Computed values

Crystal  Space group  System  Functional  Remark  B local moment for q = 0 (PAW sphere) [μ_B]
InAl3P4  P-43m  interstitial B atom (B_i), chemically ordered alloy  r2SCAN  the spin is unsure; a lower state may be missing  0.25